According to detailed balance with unit sticking on rev-vdW-DF2, CH₃NCH₂ on Co/Si-terminated CoSi(100) (remark: this method missed its lab check on binding energies) has a log10 k_des (s⁻¹) at 200 °C of -1.0, a log10 k_des (s⁻¹) at 300 °C of 2.3 and a log10 k_des (s⁻¹) at 400 °C of 4.5.
At the detailed balance with unit sticking on RPBE//rev-vdW-DF2 level, CH₃NC(CH₃)NCH₂* on Ni(111) (remark: the same calculation in rev-vdW-DF2 missed its lab check on binding energies) shows a log10 k_des (s⁻¹) at 200 °C of 8.7, a log10 k_des (s⁻¹) at 300 °C of 10.4 and a log10 k_des (s⁻¹) at 400 °C of 11.6.
At the detailed balance with unit sticking on rev-vdW-DF2 level, cyclic CH₂CH₂CH₂CH₂CH₂CH₂ adsorbed on Al-terminated Al₃Ti(110) (remark: this method missed its lab check on binding energies) shows a log10 k_des (s⁻¹) at 200 °C of 11.3, a log10 k_des (s⁻¹) at 300 °C of 11.8 and a log10 k_des (s⁻¹) at 400 °C of 12.2.
At the detailed balance with unit sticking on RPBE//rev-vdW-DF2 level, AlHCl₂* on W(110) (remark: the same calculation in rev-vdW-DF2 missed its lab check on binding energies) shows a log10 k_des (s⁻¹) at 200 °C of -5.1, a log10 k_des (s⁻¹) at 300 °C of -1.3 and a log10 k_des (s⁻¹) at 400 °C of 1.3.
At the detailed balance with unit sticking on r2SCAN+rVV10//rev-vdW-DF2 level, Mo(CH2CHCHCH2)3 adsorbed on Mo(110) (remark: the same calculation in rev-vdW-DF2 missed its lab check on binding energies; some starts fell apart, so it may be short-lived) shows a log10 k_des (s⁻¹) at 200 °C of -58.9, a log10 k_des (s⁻¹) at 300 °C of -45.4 and a log10 k_des (s⁻¹) at 400 °C of -35.9.
At the detailed balance with unit sticking on r2SCAN+rVV10//rev-vdW-DF2 level, Co(iPr-amd)2 adsorbed on Co/Si-terminated CoSi2(110) (iPr-amd: N,N'-diisopropylacetamidinate) (remark: the same calculation in rev-vdW-DF2 missed its lab check on binding energies; may be bound too weakly, as this method favours another spin) shows a log10 k_des (s⁻¹) at 200 °C of -2.1, a log10 k_des (s⁻¹) at 300 °C of 2.2 and a log10 k_des (s⁻¹) at 400 °C of 5.2.
According to detailed balance with unit sticking on r2SCAN+rVV10//rev-vdW-DF2, SiH₃CH₂CHCH₂ on Si-terminated RhSi(011) (MnP prototype, axes b < a < c) (remark: the same calculation in rev-vdW-DF2 missed its lab check on binding energies) has a log10 k_des (s⁻¹) at 200 °C of 6.4, a log10 k_des (s⁻¹) at 300 °C of 8.5 and a log10 k_des (s⁻¹) at 400 °C of 10.0.
At the detailed balance with unit sticking on optB88-vdW//rev-vdW-DF2 level, cyclo[CH2CH2CH2CH2CH2CH2CH2CH2] adsorbed on Ir(111) (remark: the same calculation in rev-vdW-DF2 missed its lab check on binding energies) shows a log10 k_des (s⁻¹) at 200 °C of 6.7, a log10 k_des (s⁻¹) at 300 °C of 8.4 and a log10 k_des (s⁻¹) at 400 °C of 9.6.